Computed values

At the DFT-r2SCAN level, hexagonal Pt$_2$ZrCaAs$_2$ (P6$_3$/mmc) shows a formation energy of -1.1 eV atom⁻¹.
At the DFT-r2SCAN level, orthorhombic RhNb (Amm2) shows a Nb 4d PDOS at E$_F$ (states/eV/Nb atom) of 0.75 and a Rh 4d PDOS at E$_F$ (states/eV/Rh atom) of 0.31.
At the DFT-r2SCAN level, orthorhombic InCu$_2$Pt$_3$ (Cmmm) shows a small-sphere absorption in water over the 400–700 nm range of 17 μm²/μm³ and a small-sphere absorption in water over the 700–1350 nm range of 5.8 μm²/μm³.
At the r2SCAN+U level, monoclinic V$_2$ZrBa$_3$O$_9$ (C2) shows an elastic shear modulus of 89.9 GPa, a tensile modulus of 219 GPa, a Poisson's ratio ν of 0.22, a density ρ of 6.25 g/cm^3, a B of 128 GPa and a universal anisotropy index A^U of 0.27.